Simulation summary

| Formula | Space group | Case | Theory | Result |
|---|---|---|---|---|
| As1 Cd1 In1 S1 | R3m, rhombohedral | - | HSE06 with spin-orbit coupling where it matters, at 300 K | density-of-states mass of the holes in HSE06 0.36 mₑ |
| Ba2ZnSb2 | Ibam | - | HSE06 with spin-orbit coupling where it matters, at 300 K | density-of-states mass of the holes in HSE06 0.62 mₑ |
| Li2SnSiS4 | I-42m | carriers: holes | HSE06 with spin-orbit coupling where it matters, at 300 K | density-of-states mass of the holes in HSE06 1.80 mₑ |
| Cd1 O4 Sr3 | Pm-3m, cubic | - | HSE06 with spin-orbit coupling where it matters, at 300 K | density-of-states mass of the holes in HSE06 2.95 mₑ |
| erniggliite (Tl2SnAs2S6) | - | - | HSE06 with spin-orbit coupling where it matters, at 300 K | density-of-states mass of the holes in HSE06 2.93 mₑ; density-of-states mass of the electrons in HSE06 0.37 mₑ |
| ZnIn2Te4 | I-4 | - | HSE06 with spin-orbit coupling where it matters, at 300 K | density-of-states mass of the holes in HSE06 0.53 mₑ |
| Ba2 P2 Se6 | P21/c, monoclinic | - | HSE06 with spin-orbit coupling where it matters, at 300 K | density-of-states mass of the holes in HSE06 3.47 mₑ; density-of-states mass of the electrons in HSE06 2.49 mₑ |
| Cu2MgGeTe4 | I-42m | carriers: holes | HSE06 with spin-orbit coupling where it matters, at 300 K | density-of-states mass of the holes in HSE06 0.58 mₑ |